As measured, ZrC (Fm-3m) has a bulk modulus of 206 GPa (298 K). PET-OMAD-S (machine-learned potential) predicts that rocksalt ZrC has a bulk modulus B of 230 GPa.

SevenNet-l3i5+D3(BJ) (machine-learned potential) gives RhBiI6 (space group #5) (uniaxially strained by -2.25% along [100], zero transverse strain) an elastic strain energy of 1.751 meV/atom and an axial stress under uniaxial loading (tensile positive) of -0.689 GPa.